- V5Al (space group Cmmm), at 15 GPa: rMS-RPBEl density of states within about 0.2 eV of the Fermi level 0.988 states/eV per atom
- hexagonal Mg3PdAl3Ge2 (space group P-62m, no. 189): SCAN+rVV10 density of states within about 0.2 eV of the Fermi level 0.178 states/eV per atom
- cubic HfNiCuAl (space group F-43m, no. 216): HSE06 density of states within about 0.2 eV of the Fermi level 0.281 states/eV per atom, mean Fermi velocity 5.619 10⁵ m/s, shear modulus (Hill average) 57.69 GPa, Young's modulus (Hill average) 153.8 GPa, elastic constant C11 208.8 GPa, elastic constant C12 125.3 GPa
- trigonal Ti4W5 (space group P-3m1, no. 164): r²SCAN density of states within about 0.2 eV of the Fermi level 1.176 states/eV per atom
- La2NiTe (space group R-3m): HSE03 density of states within about 0.2 eV of the Fermi level 0.365 states/eV per atom, mean Fermi velocity 2.358 10⁵ m/s
- tetragonal ordered SrMgSi0.5Ge0.5 (space group P4mm, no. 99), under uniaxial strain of -1.5% in the [110] direction: WC density of states within about 0.2 eV of the Fermi level 0.105 states/eV per atom
- C15 CaAl2: LDA density of states within about 0.2 eV of the Fermi level 0.478 states/eV per atom
- cubic ScMoV4 (space group F-43m, no. 216): HISS density of states within about 0.2 eV of the Fermi level 1.498 states/eV per atom
- HfZrIn (space group P4/nmm): optB88-vdW density of states within about 0.2 eV of the Fermi level 0.908 states/eV per atom
- cubic Co2GaGe (space group Fm-3m, no. 225): r²SCAN+SOC density of states within about 0.2 eV of the Fermi level 0.315 states/eV per atom, largest spin moment on one atom 0.814 μB, largest orbital moment on one atom, in size 0.025 μB
- SrCaPt2Ge6 (space group Amm2): HISS density of states within about 0.2 eV of the Fermi level 0.269 states/eV per atom
- rhombohedral NbMoCN (space group R3m, no. 160), P = 5 GPa: TPSS density of states within about 0.2 eV of the Fermi level 0.426 states/eV per atom, mean Fermi velocity 4.856 10⁵ m/s
- orthorhombic V5Mg (space group Cmmm, no. 65), constrained to the V5Al lattice: PBEsol density of states within about 0.2 eV of the Fermi level 1.086 states/eV per atom
- tetragonal Y2PdGa (space group P4/mmm, no. 123): AM05 density of states within about 0.2 eV of the Fermi level 0.571 states/eV per atom, mean Fermi velocity 4.139 10⁵ m/s
- WC-type zirconium monosulfide (space group P-6m2, no. 187): PBEsol density of states within about 0.2 eV of the Fermi level 0.126 states/eV per atom
- HfIrCoAl (space group F-43m): LDA density of states within about 0.2 eV of the Fermi level 0.659 states/eV per atom, mean Fermi velocity 3.239 10⁵ m/s, spin polarisation near the Fermi level -13.86 %
- SrNiMnZn (space group R3m): PBEsol density of states within about 0.2 eV of the Fermi level 0.771 states/eV per atom, mean Fermi velocity 2.663 10⁵ m/s, spin polarisation near the Fermi level -34.54 %, largest spin moment on one atom 3.210 μB
- orthorhombic Pd3Sn (space group Pmmn, no. 59): optB88-vdW density of states within about 0.2 eV of the Fermi level 0.388 states/eV per atom
- monoclinic Ga3AlN3Sb (space group Cm, no. 8): BEEF-vdW density of states within about 0.2 eV of the Fermi level 0.055 states/eV per atom
- cubic YZn3 (space group Pm-3m, no. 221): r²SCAN density of states within about 0.2 eV of the Fermi level 0.739 states/eV per atom, mean Fermi velocity 5.376 10⁵ m/s, Drude plasma energy (mean over directions) 6.447 eV, resistivity times mean free path, ρλ (mean over directions) 8.052 10⁻¹⁶ Ω m²
- rhombohedral Nb2Zr2C3 (space group R3m, no. 160): PBEsol density of states within about 0.2 eV of the Fermi level 0.462 states/eV per atom
- hexagonal Ta3W2N5 (space group P-6m2, no. 187): PBEsol density of states within about 0.2 eV of the Fermi level 0.362 states/eV per atom, shear modulus (Hill average) 200.0 GPa, Young's modulus (Hill average) 510.1 GPa, elastic constant C11 661.8 GPa, elastic constant C12 196.4 GPa, elastic constant C13 235.9 GPa
- tetragonal V2Ru3 (space group I4/mmm, no. 139): PBEsol+SOC density of states within about 0.2 eV of the Fermi level 0.848 states/eV per atom
- WNi2Al3 (space group P4/mmm): PBEsol density of states within about 0.2 eV of the Fermi level 0.384 states/eV per atom, shear modulus (Hill average) 86.17 GPa, Young's modulus (Hill average) 224.1 GPa, elastic constant C11 329.9 GPa, elastic constant C12 100.8 GPa, elastic constant C13 149.1 GPa
- NbTaW4 (space group Cmmm): optB86b-vdW density of states within about 0.2 eV of the Fermi level 0.394 states/eV per atom
- 3R-tantalum disulfide, -1% isotropic strain within the (0001) plane: rev-vdW-DF2 density of states within about 0.2 eV of the Fermi level 0.750 states/eV per atom, mean Fermi velocity 2.706 10⁵ m/s, energy relative to the unstrained cell 3.369 meV/atom, mean in-plane stress, positive in tension -2.894 GPa
- hexagonal molybdenum phosphide (space group P-6m2, no. 187): MS1 density of states within about 0.2 eV of the Fermi level 0.370 states/eV per atom, mean Fermi velocity 6.461 10⁵ m/s
- rhombohedral IrRh (space group R-3m, no. 166): TPSS density of states within about 0.2 eV of the Fermi level 1.155 states/eV per atom, mean Fermi velocity 6.046 10⁵ m/s
- Hf3SSe3Te2 (space group P3m1): r²SCAN density of states within about 0.2 eV of the Fermi level 0.157 states/eV per atom
- Pt2Pd3 (space group I4/mmm): LDA density of states within about 0.2 eV of the Fermi level 1.957 states/eV per atom
- tetragonal Ag2AuSbTe4 (space group I-42m, no. 121): r²SCAN density of states within about 0.2 eV of the Fermi level 0.264 states/eV per atom
- Si7C (space group Amm2), +1.12% shear strain between [100] and [001]: PBEsol density of states within about 0.2 eV of the Fermi level 0.114 states/eV per atom, energy relative to the unstrained cell 0.500 meV/atom, shear stress 0.824 GPa